Computed values

Formula	Case	Method	Remark	E_seg relative to a substitutional site in bulk Cu (negative if bound) [eV]
Ta at the Σ11 (113)[1-10] symmetric tilt grain boundary in fcc Cu	substituting for Cu 2.2 Å from the boundary plane, one solute atom per 0.85 nm²	r2SCAN	this method missed its lab check	-0.14